Simulation summary

HSE06 hybrid DFT run on HfO4Zr in Pc, nearest-neighbor La_Zr–Si_Hf pair, polar orthorhombic phase, Hf and Zr in alternate (001) planes, charge 0, spin 1/2, about C1 symmetry, nucleus: O with 2 Hf at 2.09 to 2.22 Å, 1 O at 2.19 Å and 1 Zr at 2.20 Å, 2.19 Å from the atom with the most spin (remark: a lower, rearranged state exists) finished: ¹⁷O isotropic hyperfine coupling constant = -66.9 MHz, uniaxial hyperfine constant b of the oxygen-17 nucleus (A∥ = a + 2b) = -59.0 MHz, ¹⁷O quadrupolar coupling constant C_Q = -4.41 MHz, η = 0.11, net unpaired spin inside the atomic Voronoi polyhedron = 0.357 electrons, net s-electron spin within the atom's projector augmented-wave sphere = 0.011 electrons
r2SCAN on PBEsol geometries run on Al3Ti in I4/mmm, randomly placed interstitial N atoms, D022 structure, 6.2 per 100 lattice sites finished: approx. Ti share of PDOS(E_F) = 86 %, approx. Al share of PDOS(E_F) = 11 %, approx. N share of PDOS(E_F) = 2 %